DFT results

Eu3In2O7 (Cmc21) was studied in DFT-r2SCAN, where its Eu 5d partial density of states at the Fermi level per eV per Eu atom equals 0.025, its Eu 4f partial density of states at the Fermi level per eV per Eu atom equals 3.72, its In 5s partial density of states at the Fermi level per eV per In atom equals 0.005, its In 5p partial density of states at the Fermi level per eV per In atom equals 0.005 and its O 2p partial density of states at the Fermi level per eV per O atom equals 0.089.